{"formula": "Sr2ScInS5", "sg": "Cmc21", "xc": "r²SCAN", "elastic constant (C44) [GPa]": 29.2, "elastic constant (C55) [GPa]": 29.6, "elastic constant (C66) [GPa]": 30.9}
{"formula": "NdMoO₄Br", "sg": "P1̄", "xc": "r²SCAN", "elastic constant (C24) [GPa]": 5.8, "elastic constant (C25) [GPa]": -1.5, "elastic constant (C26) [GPa]": -4.4, "elastic constant (C34) [GPa]": 9.8, "elastic constant (C35) [GPa]": 4.1, "elastic constant (C36) [GPa]": -7.5}
{"formula": "Ti2Ni4Zn3", "sg": "C2/m", "xc": "r²SCAN", "elastic constant (C11) [GPa]": 267, "elastic constant (C12) [GPa]": 158, "elastic constant (C13) [GPa]": 85.0, "elastic constant (C22) [GPa]": 206, "elastic constant (C23) [GPa]": 140, "elastic constant (C33) [GPa]": 255}
{"formula": "NiRhSe₄", "sg": "P2/m", "xc": "r2SCAN+rVV10", "elastic constant (C11) [GPa]": 71.4, "elastic constant (C12) [GPa]": 31.8, "elastic constant (C13) [GPa]": 39.5, "elastic constant (C22) [GPa]": 160, "elastic constant (C23) [GPa]": 66.1, "elastic constant (C33) [GPa]": 150}
{"formula": "La₂Fe₂Si₂N", "sg": "C2/m", "xc": "r²SCAN", "elastic constant (C11) [GPa]": 203, "elastic constant (C12) [GPa]": 41.5, "elastic constant (C13) [GPa]": 32.8, "elastic constant (C22) [GPa]": 173, "elastic constant (C23) [GPa]": 72.5, "elastic constant (C33) [GPa]": 135}
{"formula": "CaSc4Sb5", "sg": "Immm", "xc": "r2SCAN+rVV10", "elastic constant (C44) [GPa]": 19.9, "elastic constant (C55) [GPa]": 63.8, "elastic constant (C66) [GPa]": 19.5}
{"formula": "NaUVO₆", "sg": "P2₁/c", "xc": "r²SCAN", "elastic constant (C11) [GPa]": 43.8, "elastic constant (C12) [GPa]": 23.2, "elastic constant (C13) [GPa]": 14.2, "elastic constant (C22) [GPa]": 141, "elastic constant (C23) [GPa]": 57.9, "elastic constant (C33) [GPa]": 131}
{"formula": "MgP₆N₁₂H₄", "sg": "Cmce", "xc": "r²SCAN", "elastic constant (C44) [GPa]": 73.6, "elastic constant (C55) [GPa]": 69.6, "elastic constant (C66) [GPa]": 107}
{"formula": "Hf₃Zr₂Ni₂", "sg": "C2/m", "xc": "r²SCAN", "elastic constant (C46) [GPa]": -1.2}
{"formula": "BaGeO₃", "sg": "C2/c", "xc": "r²SCAN", "elastic constant (C44) [GPa]": 45.2, "elastic constant (C55) [GPa]": 24.4, "elastic constant (C66) [GPa]": 25.4, "elastic constant (C15) [GPa]": -3.8, "elastic constant (C25) [GPa]": -4.1, "elastic constant (C35) [GPa]": 18.1}
{"formula": "BiMgMnO₆", "sg": "P1̄", "xc": "r²SCAN", "elastic constant (C11) [GPa]": 273, "elastic constant (C12) [GPa]": 124, "elastic constant (C13) [GPa]": 78.8, "elastic constant (C22) [GPa]": 264, "elastic constant (C23) [GPa]": 86.1, "elastic constant (C33) [GPa]": 140}
{"formula": "YGaAl", "sg": "C2/m", "xc": "r²SCAN", "elastic constant (C46) [GPa]": 0.3}
{"formula": "C₁₀H₈Br₄Cu₂S₈", "sg": "P2₁/c", "xc": "r2SCAN+rVV10", "elastic constant (C11) [GPa]": 39.5, "elastic constant (C12) [GPa]": 10.8, "elastic constant (C13) [GPa]": 15.0, "elastic constant (C22) [GPa]": 17.0, "elastic constant (C23) [GPa]": 10.3, "elastic constant (C33) [GPa]": 27.7}
{"formula": "Mn₆Ni₁₆As₇", "sg": "Fm3̄m", "xc": "r²SCAN", "elastic constant (C11) [GPa]": 269, "elastic constant (C12) [GPa]": 124, "elastic constant (C44) [GPa]": 76.6}
{"formula": "Eu₅SiO₄Cl₆", "sg": "C2/c", "xc": "r²SCAN", "elastic constant (C44) [GPa]": 25.8, "elastic constant (C55) [GPa]": 22.1, "elastic constant (C66) [GPa]": 17.6, "elastic constant (C15) [GPa]": 0.1, "elastic constant (C25) [GPa]": -6.3, "elastic constant (C35) [GPa]": 0.1}
{"formula": "NdAuGe", "sg": "P6₃mc", "xc": "r²SCAN", "elastic constant (C11) [GPa]": 182, "elastic constant (C12) [GPa]": 78.2, "elastic constant (C13) [GPa]": 67.0, "elastic constant (C33) [GPa]": 93.5, "elastic constant (C44) [GPa]": 49.2}
{"formula": "Sc4Mg3Zr", "sg": "P4/mmm", "xc": "r²SCAN", "elastic constant (C11) [GPa]": 107, "elastic constant (C12) [GPa]": 11.2, "elastic constant (C13) [GPa]": 48.5, "elastic constant (C33) [GPa]": 65.7, "elastic constant (C44) [GPa]": 58.0, "elastic constant (C66) [GPa]": 20.2}
{"formula": "SrGeO₃", "sg": "P1̄", "xc": "r²SCAN", "elastic constant (C11) [GPa]": 135, "elastic constant (C12) [GPa]": 39.8, "elastic constant (C13) [GPa]": 51.9, "elastic constant (C22) [GPa]": 138, "elastic constant (C23) [GPa]": 49.9, "elastic constant (C33) [GPa]": 101}
{"formula": "RbLi2ScBr6", "sg": "R-3", "xc": "r2SCAN+rVV10", "elastic constant (C15) [GPa]": 2.5}
{"formula": "YMg₂Pd₅", "sg": "I4/mmm", "xc": "r²SCAN", "elastic constant (C11) [GPa]": 177, "elastic constant (C12) [GPa]": 83.4, "elastic constant (C13) [GPa]": 102, "elastic constant (C33) [GPa]": 156, "elastic constant (C44) [GPa]": 65.3, "elastic constant (C66) [GPa]": 61.0}
{"formula": "BaO", "sg": "Pm3̄n", "xc": "r2SCAN+rVV10", "elastic constant (C11) [GPa]": 64.0, "elastic constant (C12) [GPa]": 35.5, "elastic constant (C44) [GPa]": 3.1}
{"formula": "Ba₂Pt₂Cu", "sg": "Immm", "xc": "r²SCAN", "elastic constant (C11) [GPa]": 108, "elastic constant (C12) [GPa]": 51.9, "elastic constant (C13) [GPa]": 42.8, "elastic constant (C22) [GPa]": 95.8, "elastic constant (C23) [GPa]": 38.5, "elastic constant (C33) [GPa]": 93.4}
{"formula": "C₅H₁₁KO₈S", "sg": "P2₁", "xc": "r2SCAN+rVV10", "elastic constant (C44) [GPa]": 6.2, "elastic constant (C55) [GPa]": 11.7, "elastic constant (C66) [GPa]": 11.6, "elastic constant (C15) [GPa]": -0.9, "elastic constant (C25) [GPa]": -3.9, "elastic constant (C35) [GPa]": -3.1}
{"formula": "Y₂CuGa", "sg": "P2₁/m", "xc": "r²SCAN", "elastic constant (C44) [GPa]": 56.7, "elastic constant (C55) [GPa]": 25.9, "elastic constant (C66) [GPa]": 57.6, "elastic constant (C15) [GPa]": 5.6, "elastic constant (C25) [GPa]": -2.4, "elastic constant (C35) [GPa]": -7.9}